Calculated properties

(100)-oriented ordered SrHf0.5Zr0.5O3 surface (I4/m), 5.7 Å slab by DFT (r2SCAN) => calculated minimum direct band gap 4.418 eV
ordered W0.5Mo0.5O3 (Pmn2_1), ultrathin sheet, 1-layer by HSE06@PBE => calculated minimum direct band gap 3.708 eV
(010)-oriented FeB-type ZrGe surface, 7.9 Å slab by DFT (PBE) => WF 3.51 eV
LiMg2Pt (Fm-3m) by DFT (PBEsol) => N(E) within ~0.2 eV of E_F 0.365 states/eV per atom, mean Fermi velocity ⟨v_F⟩ 8.133 10⁵ m/s